First-principles data

At the r2SCAN+D4 level, AlHSe2 in No. 6 shows a total magnetic moment per atom of 0.00 μB per atom.

At the r2SCAN level, bismuth selenide (Bi2Se3) in No. 58 shows a total magnetic moment per atom of 0.00 μB per atom.

According to rev-vdW-DF2, NaAcTi2O6 in R3 has a total magnetic moment per atom of 0.00 μB per atom.

At the r2SCAN level, the sodium mercury indium oxide NaHg2InO4 in No. 164 shows a total magnetic moment per atom of 0.00 μB per atom.

According to r2SCAN+rVV10, ClFIRb in No. 11 has a total magnetic moment per atom of 0.00 μB per atom.

At the r2SCAN+rVV10 level, BeCO3 in Cc shows a total magnetic moment per atom of 0.00 μB per atom.

At the r2SCAN level, cubic perovskite CaH3Pd shows a total magnetic moment per atom of 0.00 μB per atom.

At the r2SCAN+rVV10 level, tantalum dioxyfluoride (TaO2F) in No. 51 shows a total magnetic moment per atom of 0.00 μB per atom.

According to r2SCAN, the hafnium tantalum carbide HfTa3C4 in No. 221 has a total magnetic moment per atom of 0.00 μB per atom.

At the r2SCAN+rVV10 level, the silver zinc gallium telluride AgZn2GaTe4 in No. 121 shows a total magnetic moment per atom of 0.00 μB per atom.

At the HSE06 level, AsRbTeZn2 in No. 107 shows a total magnetic moment per atom of 0.00 μB per atom.

At the r2SCAN level, the magnesium zinc tin oxide MgZnSn2O6 in No. 146 shows a total magnetic moment per atom of 0.00 μB per atom.

According to r2SCAN, the lanthanum indium oxide La3InO6 in No. 36 has a total magnetic moment per atom of 0.00 μB per atom.

At the r2SCAN level, the thorium beryllium aluminum silicide Th2Be2AlSi in No. 187 shows a total magnetic moment per atom of 0.00 μB per atom.

At the r2SCAN+rVV10 level, Cs2PdBr6 in I4/mmm shows a total magnetic moment per atom of 0.00 μB per atom.

According to HSE06, potassium arsenite (KAsO2) in No. 40 has a total magnetic moment per atom of 0.00 μB per atom.